## InGaZnO4 quenched into the amorphous state at 270 K ps⁻¹, O atom (neighbours Zn at 1.87 Å (which has 4 O), Zn at 1.94 Å (4 O), In at 2.03 Å (5 O)), defect-free quenched configuration #3
r²SCAN results
remark: not checked against measurements; a learned potential made the glass
initial-state chemical shift of the O 1s binding energy from its mean in the defect-free film: -1.14 eV